Calculated properties

1. Al$_7$Cu$_5$La (#44): DFT (r2SCAN) (remark: metallic, and in good metals electrons carry most of the heat) K/μ 1.44, longitudinal speed of sound 6.31 km s⁻¹, S-wave velocity V$_S$ 3.79 km s⁻¹, average acoustic velocity 4.19 km s⁻¹, θ$_D$ 504 K, minimum phonon thermal conductivity 1.3 W/m-K
2. RbB3N2H12 (P21/c): DFT (r2SCAN) K/μ 2.09, longitudinal speed of sound 3.74 km s⁻¹, S-wave velocity V$_S$ 2.02 km s⁻¹, average acoustic velocity 2.26 km s⁻¹, θ$_D$ 318 K, minimum phonon thermal conductivity 0.97 W/m-K
3. Ca2ZnMnO5 (Cmc21): r2SCAN+U K/μ 1.79, longitudinal speed of sound 6.30 km s⁻¹, S-wave velocity V$_S$ 3.57 km s⁻¹, average acoustic velocity 3.97 km s⁻¹, θ$_D$ 522 K, minimum phonon thermal conductivity 1.5 W/m-K
4. La$_3$Ge$_3$Cl$_2$ (#12): r2SCAN+rVV10 (remark: metallic, and in good metals electrons carry most of the heat) K/μ 1.75, longitudinal speed of sound 4.44 km s⁻¹, S-wave velocity V$_S$ 2.53 km s⁻¹, average acoustic velocity 2.81 km s⁻¹, θ$_D$ 283 K, minimum phonon thermal conductivity 0.60 W/m-K
5. GaInCaBa (#216): DFT (r2SCAN) (remark: metallic, and in good metals electrons carry most of the heat) K/μ 1.91, longitudinal speed of sound 3.36 km s⁻¹, S-wave velocity V$_S$ 1.87 km s⁻¹, average acoustic velocity 2.08 km s⁻¹, θ$_D$ 196 K, minimum phonon thermal conductivity 0.40 W/m-K
6. Rb2NaMnO4 (P21/m): r2SCAN+U K/μ 2.23, longitudinal speed of sound 3.86 km s⁻¹, S-wave velocity V$_S$ 2.05 km s⁻¹, average acoustic velocity 2.29 km s⁻¹, θ$_D$ 263 K, minimum phonon thermal conductivity 0.66 W/m-K
7. NiPdTeO6 (P42nm): r2SCAN+U K/μ 2.66, longitudinal speed of sound 6.72 km s⁻¹, S-wave velocity V$_S$ 3.36 km s⁻¹, average acoustic velocity 3.77 km s⁻¹, θ$_D$ 509 K, minimum phonon thermal conductivity 1.5 W/m-K
8. C$_{14}$H$_{20}$FNOS (#4): r2SCAN+rVV10 K/μ 2.17, longitudinal speed of sound 3.62 km s⁻¹, S-wave velocity V$_S$ 1.93 km s⁻¹, average acoustic velocity 2.16 km s⁻¹, θ$_D$ 312 K, minimum phonon thermal conductivity 0.98 W/m-K
9. CrSi (P213): DFT (r2SCAN) (remark: metallic, and in good metals electrons carry most of the heat) K/μ 1.41, longitudinal speed of sound 7.58 km s⁻¹, S-wave velocity V$_S$ 4.58 km s⁻¹, average acoustic velocity 5.06 km s⁻¹, θ$_D$ 652 K, minimum phonon thermal conductivity 1.7 W/m-K
10. AlZnRh$_2$Co$_2$Ti$_2$ (#115): DFT (r2SCAN) (remark: metallic, and in good metals electrons carry most of the heat) K/μ 2.31, longitudinal speed of sound 6.03 km s⁻¹, S-wave velocity V$_S$ 3.16 km s⁻¹, average acoustic velocity 3.53 km s⁻¹, θ$_D$ 445 K, minimum phonon thermal conductivity 1.2 W/m-K
11. La2NiGaSe5 (Cmc21): DFT (r2SCAN) K/μ 1.81, longitudinal speed of sound 3.88 km s⁻¹, S-wave velocity V$_S$ 2.19 km s⁻¹, average acoustic velocity 2.43 km s⁻¹, θ$_D$ 248 K, minimum phonon thermal conductivity 0.54 W/m-K
12. Bi$_5$SnCa$_8$ (#82): r2SCAN+rVV10 (remark: metallic, and in good metals electrons carry most of the heat) K/μ 1.79, longitudinal speed of sound 3.41 km s⁻¹, S-wave velocity V$_S$ 1.93 km s⁻¹, average acoustic velocity 2.14 km s⁻¹, θ$_D$ 202 K, minimum phonon thermal conductivity 0.40 W/m-K